DFT results

formula & space group & system & functional & lowest optical phonon at the zone centre (negative if imaginary) [cm⁻¹] & mean lattice thermal conductivity at 300 K [W/(m K)] & lattice thermal conductivity across the c axis at 300 K [W/(m K)] & lattice thermal conductivity along the c axis at 300 K [W/(m K)] & mean lattice thermal conductivity at 300 K with a single isotope of each element [W/(m K)] \\
\hline
InGaAl2N4 & R-3m & at 5 GPa & PBEsol & 110.4 & 12.63 & 14.24 & 9.407 & 12.68 \\